Simulation summary

## adsorbate-free Au (111) facet, surface Au atom (bonded to 12 Au; 2.4 Å below the surface's top heavy atom; one of 16 alike)
PBEsol ΔSCF on r2SCAN+rVV10 geometries results
remark: the real surface's full reconstruction is left out
core-level Au 4f7/2 binding energy (from the Fermi level, calibrated to one measured line): 83.85 eV
core-level Au 4f7/2 binding-energy shift (relative to the substrate's own line): -0.09 eV